Simulation summary

r2SCAN+D3(BJ) run on monoclinic Ga2TeSe4 [C2/m, No. 12] (remark: doubtful: the cell and its end members may not have kept one structure) finished: mixing energy relative to Ga2Se5 and Ga2Te5 in the C2/m structure = -70.07 meV atom⁻¹